At the HSE06 on r2SCAN geometries level, an O atom (bonded to 4 In; 3.26 Å from the defect) (the lower in coupling of 2 such) at interstitial H (charge -1; as H on metal; nearest metals In at 1.8 Å, In at 1.9 Å, Ga at 2.8 Å, Ga at 3.0 Å and Ga at 3.7 Å) in amorphous In-Ga-O with In:Ga = 3:1 (remark: such values missed their lab check; a learned potential made the glass; usually not the lowest form at this charge) shows a quadrupole coupling C_Q of ¹⁷O of 1.52 MHz.